Computed values

| Formula | Space group | Method | Result | experiment |
|---|---|---|---|---|
| La-Mg-Rh compound LaMg<sub>11</sub>Rh | #12 | r²SCAN | density 2.88 g/cm3; energy above the lowest-energy combination of other phases 25 meV per atom; E<sub>coh</sub> per atom 2.32 eV atom⁻¹; Fermi-level density of states 0.53 per eV per atom | - |
| ordered Cd<sub>0.75</sub>Zn<sub>0.25</sub>Te | #215 | r2SCAN+rVV10 | density 5.75 g/cm3; energy above the lowest-energy combination of other phases 7 meV per atom; E<sub>coh</sub> per atom 2.46 eV atom⁻¹ | - |
| cadmium beryllium sulfide (CdBeS<sub>2</sub>) | #122 | r²SCAN | density 4.04 g/cm3; energy above the lowest-energy combination of other phases 35 meV per atom; E<sub>coh</sub> per atom 3.67 eV atom⁻¹ | - |
| sodium niobium sulfide (NaNbS<sub>2</sub>) | #194 | r²SCAN | density 4.21 g/cm3; energy above the lowest-energy combination of other phases 6 meV per atom; E<sub>coh</sub> per atom 4.77 eV atom⁻¹ | - |
| Th3Si2 | P4/mbm | r²SCAN | density 9.71 g/cm3; energy above the lowest-energy combination of other phases -53 meV per atom; E<sub>coh</sub> per atom 6.11 eV atom⁻¹; Fermi-level density of states 0.81 per eV per atom | density = 9.79 g/cm³ (X-ray) |
| Sr-Pd-Al compound SrPd<sub>2</sub>Al<sub>5</sub> | #71 | r²SCAN | density 4.78 g/cm3; energy above the lowest-energy combination of other phases -14 meV per atom; E<sub>coh</sub> per atom 4.15 eV atom⁻¹; Fermi-level density of states 0.29 per eV per atom | - |
| cesium palladium selenide (Cs<sub>2</sub>Pd<sub>3</sub>Se<sub>4</sub>) | #69 | r2SCAN+rVV10 | density 5.89 g/cm3; energy above the lowest-energy combination of other phases -77 meV per atom; E<sub>coh</sub> per atom 3.71 eV atom⁻¹ | - |
| C2 P1 Ti3 | #194 | r²SCAN | density 4.68 g/cm3; energy above the lowest-energy combination of other phases 1 meV per atom; E<sub>coh</sub> per atom 6.53 eV atom⁻¹; Fermi-level density of states 0.38 per eV per atom | - |
| N1 Si1 Ta3 | #63 | r²SCAN | density 14.01 g/cm3; energy above the lowest-energy combination of other phases 84 meV per atom; E<sub>coh</sub> per atom 7.46 eV atom⁻¹; Fermi-level density of states 0.33 per eV per atom | - |
| Sc-Mg-Ga compound ScMgGa<sub>2</sub> | #123 | r²SCAN | density 4.83 g/cm3; energy above the lowest-energy combination of other phases -14 meV per atom; E<sub>coh</sub> per atom 3.35 eV atom⁻¹; Fermi-level density of states 0.27 per eV per atom | - |
| Ge1 La4 Te3 | #65 | r²SCAN | density 6.23 g/cm3; energy above the lowest-energy combination of other phases 2 meV per atom; E<sub>coh</sub> per atom 5.01 eV atom⁻¹; Fermi-level density of states 0.43 per eV per atom | - |
| radium tantalum oxide (Ra<sub>5</sub>Ta<sub>4</sub>O<sub>15</sub>) | #164 | r²SCAN | density 9.61 g/cm3; energy above the lowest-energy combination of other phases -37 meV per atom; E<sub>coh</sub> per atom 6.63 eV atom⁻¹ | - |
| Mn-Fe-Ga compound Mn<sub>2</sub>FeGa | #44 | r²SCAN | density 7.51 g/cm3; energy above the lowest-energy combination of other phases 36 meV per atom; E<sub>coh</sub> per atom 3.61 eV atom⁻¹; Fermi-level density of states 0.45 per eV per atom | - |
| Sc2Pd | Fd-3m | r²SCAN | density 5.41 g/cm3; energy above the lowest-energy combination of other phases -50 meV per atom; E<sub>coh</sub> per atom 4.71 eV atom⁻¹; Fermi-level density of states 0.73 per eV per atom | - |
| pyroxene-type BiGaO<sub>3</sub> | - | r²SCAN | density 7.80 g/cm3; energy above the lowest-energy combination of other phases 16 meV per atom; E<sub>coh</sub> per atom 4.41 eV atom⁻¹ | - |
| Pr2ZnBi4 | P-4m2 | r²SCAN | density 9.28 g/cm3; energy above the lowest-energy combination of other phases 16 meV per atom; Fermi-level density of states 0.31 per eV per atom | - |
| potassium platinum sulfide (KPt<sub>2</sub>S<sub>3</sub>) | #166 | r2SCAN+rVV10 | density 6.46 g/cm3; energy above the lowest-energy combination of other phases -33 meV per atom; E<sub>coh</sub> per atom 4.49 eV atom⁻¹ | KPt2S3 (phase not stated): density = 6.44 g/cm³ (288 K) |
| cesium telluride (Cs<sub>2</sub>Te<sub>3</sub>) | #36 | r2SCAN+rVV10 | density 4.83 g/cm3; energy above the lowest-energy combination of other phases -15 meV per atom; E<sub>coh</sub> per atom 2.74 eV atom⁻¹ | - |
| Ga4V2O9 | C2/c | r2SCAN+U | density 5.89 g/cm3; energy above the lowest-energy combination of other phases 40 meV per atom | - |
| Ta-W compound Ta<sub>2</sub>W<sub>5</sub> | #139 | r²SCAN | density 18.55 g/cm3; energy above the lowest-energy combination of other phases 1 meV per atom; E<sub>coh</sub> per atom 8.07 eV atom⁻¹; Fermi-level density of states 0.34 per eV per atom | - |
| gold indium telluride (AuInTe<sub>2</sub>) | #72 | r2SCAN+rVV10 | density 7.49 g/cm3; energy above the lowest-energy combination of other phases 9 meV per atom; E<sub>coh</sub> per atom 3.14 eV atom⁻¹ | - |
| Sr2ZnSi3 | Fmmm | r²SCAN | density 3.89 g/cm3; energy above the lowest-energy combination of other phases -12 meV per atom; E<sub>coh</sub> per atom 3.68 eV atom⁻¹; Fermi-level density of states 0.39 per eV per atom | - |
| Co-Pd compound CoPd | #63 | r²SCAN | density 10.46 g/cm3; energy above the lowest-energy combination of other phases 50 meV per atom; E<sub>coh</sub> per atom 4.38 eV atom⁻¹; Fermi-level density of states 0.59 per eV per atom | - |
| cesium protactinium oxide (CsPaO<sub>3</sub>) | #221 | r²SCAN | density 7.87 g/cm3; energy above the lowest-energy combination of other phases 5 meV per atom; E<sub>coh</sub> per atom 6.41 eV atom⁻¹ | - |